In3Ga2P2Sb3 [Cm], neutral gallium-on-phosphorus antisite (Ga_P) (next to 4 In), 30-atom cell
functional: r2SCAN
remark: doubtful: the moment doesn't fit the electron count, so bands are partly filled on this k-mesh
net spin magnetisation per cell: 0.759 Bohr magnetons
largest on-site spin moment: 0.114 Bohr magnetons

FrKCl2 [R-3m], neutral lithium interstitial defect (Li_i), 28-atom cell
functional: LDA
remark: doubtful: the moment doesn't fit the electron count, so bands are partly filled on this k-mesh
net spin magnetisation per cell: 0.680 Bohr magnetons
largest on-site spin moment: 0.031 Bohr magnetons

Si (silicon) [Ia-3], substitutional chromium impurity (Cr_Si), 1 in 64
functional: r2SCAN
remark: doubtful: the moment doesn't fit the electron count, so bands are partly filled on this k-mesh
net spin magnetisation per cell: 2.5 Bohr magnetons
largest on-site spin moment: 2.837 Bohr magnetons

TlCdCl3 [Imma], Se substituting for Cl (site 2 of 2), 1 in 18
functional: TM
net spin magnetisation per cell: 1.004 Bohr magnetons
largest on-site spin moment: 0.459 Bohr magnetons

MgCu2P2O8 [P1], germanium on the phosphorus site (Ge_P) (site 2 of 2), 1 in 8
functional: BEEF-vdW
net spin magnetisation per cell: 1 Bohr magnetons
largest on-site spin moment: 0.624 Bohr magnetons

Cs2Al2As2O9 [P-1], Sn substituting for As, 1 in 8
functional: r²SCAN+D3(BJ)-ATM
net spin magnetisation per cell: 1 Bohr magnetons
largest on-site spin moment: 0.837 Bohr magnetons

Tl2AlF5 [Cmcm], cadmium on the thallium site (Cd_Tl), 1 in 8
functional: PBEsol
net spin magnetisation per cell: 1 Bohr magnetons
largest on-site spin moment: 0.258 Bohr magnetons

AgCd2AlTe4 [I-42m], bismuth on the tellurium site (Bi_Te), 1 in 16
functional: r2SCAN
net spin magnetisation per cell: 1 Bohr magnetons
largest on-site spin moment: 0.241 Bohr magnetons

ordered Mg0.625Zn0.375O [P2/m], neutral magnesium vacancy (V_Mg) (site 2 of 3), 32-atom cell
functional: r²SCAN+D4
net spin magnetisation per cell: 2 Bohr magnetons
largest on-site spin moment: 0.243 Bohr magnetons

BaBi2F12 [P-1], neutral fluorine vacancy (V_F) (site 3 of 6), 30-atom cell
functional: r²SCAN+rVV10
net spin magnetisation per cell: 1 Bohr magnetons
largest on-site spin moment: 0.240 Bohr magnetons

6H-zinc sulfide, gold on the zinc site (Au_Zn) (site 1 of 3), 1 in 24
functional: PBEsol+D3(BJ)
remark: doubtful: the moment doesn't fit the electron count, so bands are partly filled on this k-mesh
net spin magnetisation per cell: 0.555 Bohr magnetons
largest on-site spin moment: 0.154 Bohr magnetons

In2Ga2Al3P7 [R3m], neutral indium vacancy (V_In) (site 1 of 2), 42-atom cell
functional: TM
remark: doubtful: the moment doesn't fit the electron count, so bands are partly filled on this k-mesh
net spin magnetisation per cell: 1.222 Bohr magnetons
largest on-site spin moment: 0.313 Bohr magnetons

chalcopyrite copper indium telluride, molybdenum on the indium site (Mo_In), 1 in 8
functional: PBEsol
net spin magnetisation per cell: 1 Bohr magnetons
largest on-site spin moment: 0.749 Bohr magnetons

CoGa2S4 [I-4], In substituting for Co, 12.5% In
functional: mBEEF
net spin magnetisation per cell: 20 Bohr magnetons
largest on-site spin moment: 2.411 Bohr magnetons

ordered Mg0.5Hg0.5S [Cm], gold on the magnesium site (Au_Mg) (site 2 of 2), 1 in 8
functional: GAM
net spin magnetisation per cell: 0.999 Bohr magnetons
largest on-site spin moment: 0.256 Bohr magnetons

La2TeH4 [R-3m], phosphorus on the tellurium site (P_Te), 25% P
functional: HSE06
net spin magnetisation per cell: 1 Bohr magnetons
largest on-site spin moment: 0.319 Bohr magnetons

2H epsilon-gallium selenide, iridium on the gallium site (Ir_Ga) (site 1 of 2), 1 in 16
functional: MGGAC
remark: doubtful
net spin magnetisation per cell: 0.251 Bohr magnetons
largest on-site spin moment: 0.162 Bohr magnetons

Ba6S5Te [C2/m], neutral hydrogen interstitial defect (H_i), 36-atom cell
functional: PBEsol
net spin magnetisation per cell: 1 Bohr magnetons
largest on-site spin moment: 0.220 Bohr magnetons

Cs2PbTe2 [C2/c], silver on the lead site (Ag_Pb), 1 in 6
functional: PBEsol
net spin magnetisation per cell: 0.979 Bohr magnetons
largest on-site spin moment: 0.059 Bohr magnetons

K2NaInP2 [C2/c], Se substituting for P, 1 in 8
functional: rev-vdW-DF2
remark: doubtful: the moment doesn't fit the electron count, so bands are partly filled on this k-mesh
net spin magnetisation per cell: 0.555 Bohr magnetons
largest on-site spin moment: 0.050 Bohr magnetons

Cd3HgSe4 [Pm], Au substituting for Cd (site 1 of 3), 1 in 12
functional: r2SCAN
remark: doubtful
net spin magnetisation per cell: 0.250 Bohr magnetons
largest on-site spin moment: 0.058 Bohr magnetons

Mg2Cd4ZnSe7 [R3m], neutral Cd vacancy (site 3 of 4), 42-atom cell
functional: MS0
remark: doubtful: the moment doesn't fit the electron count, so bands are partly filled on this k-mesh
net spin magnetisation per cell: 1.751 Bohr magnetons
largest on-site spin moment: 0.367 Bohr magnetons

wolframite-type nickel tungstate, hydrogen on the oxygen site (H_O) (next to 1 Ni and 2 W), 6.25% H
functional: PBEsol
remark: not the ground state
net spin magnetisation per cell: 7 Bohr magnetons
largest on-site spin moment: 1.450 Bohr magnetons

Na2In2GeSe6 [Cc], neutral sodium-on-indium antisite (Na_In) (site 2 of 2), 44-atom cell
functional: PBEsol
net spin magnetisation per cell: 1.911 Bohr magnetons
largest on-site spin moment: 0.218 Bohr magnetons